Compound  Space group  System  Theory  Remark  True stress σ at a tensile strain of 40% [GPa]
Ta  No. 229  in tension along [110], other stresses relaxed  DFT-PBEsol  past the first instability in r2SCAN  35.1